PtNiGe2 (Pmn21)
functional: rev-vdW-DF2
remark: doubtful: it includes the strain energy of another functional's geometry
E_form: -0.38 eV/atom

Co3Fe3P4 (Pmm2)
functional: PBE
E_form: -0.45 eV/atom

GeSb2SeTe3 (R3m), sheet, 1 layer
functional: LDA
remark: doubtful: it includes the strain energy of another functional's geometry
E_form: -0.06 eV/atom

GdCuAl3 (I4mm)
functional: SevenNet-l3i5 (machine-learned potential)
E_form: -0.48 eV/atom

BaGa₃Sn₂ (P3̄m1)
functional: r²SCAN
E_form: -0.29 eV/atom

GeBiSbTe₄ (R3m), 2D sheet, 1-layer
functional: rev-vdW-DF2
E_form: -0.09 eV/atom

HfTiGe₂Si₂ (F222)
functional: PET-OMat-S (machine-learned potential)
E_form: -0.43 eV/atom

Sc₃InN₄ (P2₁/m)
functional: PBE
E_form: -1.33 eV/atom

Mo3Ge2Si4 (C2/m)
functional: PET-OMat-S (machine-learned potential)
E_form: -0.34 eV/atom

Y₃In₃AlGaN₈ (Cm)
functional: revPBE
remark: doubtful: it includes the strain energy of another functional's geometry
E_form: -0.41 eV/atom

TaTi₂Se₆ (C2/m), 2D sheet, 1-layer
functional: r2SCAN+SOC
remark: doubtful: it includes the strain energy of another functional's geometry
E_form: -1.16 eV/atom

WS₂ (tungsten(IV) sulfide) (P6₃/mmc), 2D sheet, 1-layer
functional: rev-vdW-DF2
E_form: -0.92 eV/atom